First-principles data

Ti4AuC2S (P-6m2) was studied in MACE-MPA-0 (machine-learned potential), where its bulk modulus K equals 139 GPa.